Calculated properties

## Zn-doped InAs (F-43m, 5.6×10²⁰ cm⁻³, 3.12% of In sites substituted), regular array of uncharged dopant atoms, r2SCAN+rVV10-optimized cell of the undoped host, spin-orbit effects omitted
HSE06 on r²SCAN geometries results
remark: not checked against measurements
zone-folding-corrected Fermi velocity ratio v$_F$(doped)/v$_F$(undoped band): 1
unfolded-band spectral weight at k$_F$: 99 %
Zn band character at E$_F$: 1.2 %
wavefunction weight of the undoped band on the replaced atom at k$_F$: 0.8 %

## monoclinic HfO2 (space group P21/c), P on Hf's site, charge +1, P relaxed off the site, no free-carrier scattering, averaged over directions
r²SCAN + T-matrix and Boltzmann transport results
remark: this method missed its lab check on dopants that give free carriers; the defect's scattering is probably a little low; the host's anharmonic force constants fit less well than usual
defect density required to reduce the lattice thermal conductivity by 10% at 300 K: 1.8e+19 cm⁻³
defect density required to reduce the lattice thermal conductivity by 50% at 300 K: 2.7e+20 cm⁻³

## reaction MoO2Cl2(g) + 3/2 HCHO(g) → Mo(s) + 3/2 CO2(g) + 2 HCl(g) + 1/2 H2O(g)
RPBE//rev-vdW-DF2 results
remark: this method missed its lab check, putting depositions too far uphill
ZPE-uncorrected reaction energy (electronic energies only): 0.22 eV
reaction free energy at 200 °C with each gas at 1 bar: -0.60 eV
reaction free energy at 300 °C with each gas at 1 bar: -0.76 eV
reaction free energy at 400 °C with each gas at 1 bar: -0.92 eV

## TaRuB (tantalum ruthenium boride) (space group Pmma, orthorhombic), r2SCAN-optimized geometry with lattice parameters b < c < a
r²SCAN+SOC + Boltzmann transport with a constant mean free path results
remark: the same calculation in r2SCAN missed its lab check; a component's sign depends on the scattering that is assumed; so anisotropic that a polycrystal's value can lie far from the mean
low-field Hall coefficient R$_0$ for H ∥ a at T = 295 K: -1.24 ×10⁻¹⁰ m³/C
normal Hall coefficient at 295 K (low field along b, negative for n-type conduction): -8.25 ×10⁻¹⁰ m³/C
ordinary weak-field Hall coefficient at 295 K with the field along the c axis (negative for electron-like carriers): -2.66 ×10⁻¹⁰ m³/C
ordinary R$_H$ at 295 K (low-field limit, directional average, negative if electron-like): -4.05 ×10⁻¹⁰ m³/C

## B-substituted wurtzite AlN (8.33% cation-site substitution), (0001)-oriented film at -1% biaxial strain, single Al$_{44}$B$_4$N$_{48}$ special quasirandom structure
DFT (PBEsol) results
remark: not checked against measurements
√(C$_{33}$^D/ρ): 11.14 km s⁻¹

## 1.5×10²¹ cm⁻³ Sb-doped Si$_3$Ge (P-4m2 host, Si-site dopant fraction 4.17%), ordered alloy, periodic array of neutral dopants, site beside 2 Si and 2 Ge, at the undoped r2SCAN lattice, site symmetry mm2, no spin-orbit coupling
LAK on r²SCAN geometries results
remark: not checked against measurements; another form is close in energy, and other methods may prefer it
zone-folding-corrected Fermi velocity ratio v$_F$(doped)/v$_F$(undoped band): 0.99
unfolded-band spectral weight at k$_F$: 96 %
Sb band character at E$_F$: 8.6 %
wavefunction weight of the undoped band on the replaced atom at k$_F$: 3.0 %

## bare W(110), reaction C2H3O2* + H2O → AcOH + OH* at a full inhibitor layer of acetic acid (bound by AcOH → C2H3O2* + ½ H2; 7.4 per nm²), 1.48 nm² cell
r²SCAN+rVV10 results
remark: this method missed its lab check on layers' densities and losses; a higher saddle may lie on the way; an unconfirmed saddle
transition-state energy relative to the adsorbed state: 2.31 eV
transition-state energy relative to the separated reactants: 1.99 eV

## CHNH$_2$* → CHNH* + H* step on the Ni-terminated δ-Ni$_2$Si(100) slab (axes b < a < c)
r²SCAN+rVV10//rev-vdW-DF2 results
remark: the same calculation in rev-vdW-DF2 missed its lab check
transition-state energy relative to the adsorbed reactant: 0.89 eV

## hexafluorobutadiene adsorbed on amorphous SiO2 with 4.1 OH per nm², molecular adsorbate, areal density 0.69 nm⁻²
r²SCAN+rVV10 in VASP results
remark: this method missed its lab check; one small patch, and a learned potential made the glass; the surface is metastable, as it has a lower form
adsorption energy, defined as E(adsorbate/surface) − E(surface) − E(free adsorbate): -0.75 eV

## 4H-SiC (space group P63mc), vacancy of C next to a vacancy of Si, 4H polytype, charge 0, spin 1, on the hexagonal site of Si and the quasi-cubic site of C, about Cs symmetry, nucleus: C with 4 Si at 1.88 to 1.91 Å, 2.97 Å from the atom with the most spin, mean of 2 alike
r²SCAN on HSE06 geometries results
remark: the ground state is unsure
spin density integrated over the atom's Voronoi cell: 0.029 electrons

## SrHg2Sn2 (space group C2/m), r2SCAN structure, axes b < c < a
r²SCAN + Boltzmann transport with a constant mean free path results
remark: this method missed its lab check; the bands' parts of the mean Hall coefficient nearly cancel, so unequal scattering could change even its sign
apparent Hall density at T = 295 K based on the magnitude of the average R$_H$: 2.34 ×10²² cm⁻³
carrier Hall mobility normalised to a mean free path of 1 nm at 295 K: 0.641 cm²/(V s)

## wurtzite Al0.67Sc0.33N with Zn on 8.33% of the cation sites and Si on 8.33% of the cation sites, stress-free, one quasi-random Al24Sc16Si4Zn4N48 cell
DFT (LDA) results
remark: the same calculation in r2SCAN+rVV10 missed its lab check
optical dielectric constant normal to the c-axis: 5.56
ε$_∞$,∥: 5.87

## decomposition step of surface-bound cyclic CH$_2$CH$_2$CH$_2$CH$_2$CH$_2$CH$_2$ to cyclic CH$_2$CH$_2$CH$_2$CH$_2$CH$_2$CH plus adsorbed H on Co(0001)
RPBE//rev-vdW-DF2 results
transition-state energy referenced to the vapor-phase reactant: 1.57 eV

## Al-Sc compound Al$_2$Sc (space group Fd-3m, cubic), Cl-for-Sc substitution ($\mathrm{Cl_{Sc}}$)
DFT (PBEsol) results
remark: not checked against measurements
formation energy relative to the most stable Cl site in the extreme Al-rich limit, where a native defect has zero formation energy: 0.00 eV
formation energy relative to the most stable Cl site in the extreme Sc-rich limit, where a native defect has zero formation energy: 1.84 eV
ΔE$_f$ relative to the most stable Cl site (midpoint chemical potentials): 0.41 eV

## hydrogen interstitial in a-Ga$_2$O$_3$, realization no. 5 of the 180-atom cell
DFT (r2SCAN) results
remark: a learned potential made the glass; not checked against measurements
average site energy over all O sites, referenced to the lowest-energy configuration found, q = +1: 0.94 eV
site-to-site energy standard deviation over all O sites, charge +1: 0.42 eV

## Re2Al (space group I4/mmm), Re on Al's site
DFT (r2SCAN) results
relaxation volume in a 216-site supercell: 1.2 Å³
d$_{min}$(defect–Re): 2.66 Å
net atomic charge of the Re defect atom from Bader analysis: -0.23 e

## gaseous InH3(NMe3)⁻, doublet, in loosely held pieces, anion of: trihydrido(trimethylamine)indium
ωB97X-D3(BJ) results
remark: the ion is at best metastable
minimum In-H distance: 1.783 Å
In–N distance: 4.856 Å

## NbSi$_2$(s) formation via NbI$_5$(g) + 13/4 SiH$_2$Cl$_2$(g) → NbSi$_2$(s) + 5/4 SiI$_4$(g) + 13/2 HCl(g)
CCSD(T) with measured sublimation enthalpies and rev-vdW-DF2's formation energy of the solid results
enthalpy of reaction at 298 K: 2.18 eV

## amorphous In-Ga-Zn oxide (In:Ga:Zn = 4:2:3), O atom (bonded to 1 In and 3 Zn; 2.96 Å from the defect) at an O vacancy holding one H (charge +1; as H on metal; the missing O was bonded to 1 In, 1 Ga and 2 Zn; nearest metals Ga at 1.7 Å, Zn at 2.1 Å, In at 2.5 Å, Zn at 2.8 Å and Zn at 3.5 Å)
LAK on r²SCAN geometries results
remark: such values missed their lab check; a learned potential made the glass
C_Q(¹⁷O): 1.84 MHz

## amorphous In-Ga-Zn oxide (In:Ga:Zn = 5:1:6), O atom (bonded to 2 In and 1 Zn; 3.42 Å from the defect) at interstitial H (charge +1; as a hydroxyl; nearest metals Zn at 2.6 Å, Zn at 2.6 Å, In at 2.6 Å, Zn at 2.8 Å and Zn at 2.8 Å)
HSE06 on r²SCAN geometries results
remark: such values missed their lab check; a learned potential made the glass; includes a lasting rearrangement of the glass
C_Q(¹⁷O): 5.20 MHz

## Na–Lu pair (neutral atoms, isolated), lowest-energy electronic state found
scalar-relativistic r²SCAN results
E$_{HOMO}$ at R = 0.25 Å: -3.87 eV
E$_{HOMO}$ at R = 0.3 Å: -4.86 eV
E$_{HOMO}$ at R = 0.35 Å: -5.92 eV
E$_{HOMO}$ at R = 0.4 Å: -4.99 eV
E$_{HOMO}$ at R = 0.45 Å: -4.23 eV
E$_{HOMO}$ at R = 0.5 Å: -3.55 eV

## B substituting for Si at the coincidence interface of C54 TiSi2(001) with Ti-terminated TiN(111), most stable site, one solute atom per 1.38 nm², matched at 7:19 surface cells, rotated by 4.2°, TiN strained by -3.1% and -3.6%, with a the shortest axis and c the longest
DFT (r2SCAN) results
remark: an idealized interface, with no sites tried inside the TiN; the host has moments that may be an artifact; the interface was relaxed in a higher electronic state
minimum B-Si distance from the solute: 2.02 Å
minimum B-Ti distance from the solute: 2.33 Å
Bader charge of the B solute: -2.23 e
Voronoi volume of the B solute: 10.3 Å³

## the gas-phase reaction InMe2(OtBu) → InMe2(OH) + Me2C=CH2
r²SCAN-D4//PBE0-D3(BJ) results
remark: not checked against measurements
ΔrH(298 K): 61.0 kJ/mol

## β-trisilicon tetranitride, P-for-Si substitution paired with a vacancy on the N sublattice ($\mathrm{P_{Si}}$–$\mathrm{V_{N}}$), charge -1, spin 1/2, on the N site with 3 Si at a mean 1.74 Å, about C1 symmetry, nucleus: Si with 3 N at 1.80 to 1.81 Å, 2.69 Å from the atom with the most spin
DD-PBE0 on HSE06 geometries results
remark: this charge is never the stable one
spin density integrated over the atom's Voronoi cell: 0.201 electrons